Li₃Al₃SiTe₄Se₄ in P2 / the study of doping limits (r2SCAN+rVV10, against HSE06's band edges) / p-type pinning level E_pin − E_VBM: 1.00 eV / n-type dopability limit below the conduction-band minimum (CBM): 1.34 eV / min(n-type doping limit below CBM, p-type doping limit above VBM): 1.00 eV
GdSb₁₂As₁₁Te₃₆ in Cm / r2SCAN+rVV10 / shear modulus: 17 GPa / Young's modulus: 41 GPa
InAlP2 in Pmn21 / HSE06 / hole Fermi surface complexity factor (HSE06): 4.2 / HSE06 hole effective mass along the lightest direction: 0.19 m_0 / largest principal hole effective mass (HSE06): 19.45 m_0 / smallest HSE06 direct gap between the top two valence bands near the band edge: 0.10 eV / assured hole Fermi surface complexity factor (HSE06): 4.2 / assured DOS mass m_d* for holes from HSE06: 1.17 m_0
TiNb₂O₆(110) in P4₂/mnm / r2SCAN / r2SCAN energy change on adsorption of NH₃ without dissociation: -1.19 eV